{"formula": "a single Ti adatom on Rh(111)", "xc": "DFT (PBEsol)", "shortest distance to an Rh atom at the most stable adsorption site [Å]": 2.29, "had at the global-minimum site (zero at the clean surface's outermost atom) [Å]": 1.68, "q_Bader at the most stable adsorption site [e]": 1.15, "adatom local spin magnetic moment, magnitude, by Hirshfeld analysis at the energetically most favourable site [Bohr magnetons]": 0.00, "hcp versus fcc hollow energy difference, hcp minus fcc [eV]": -0.235}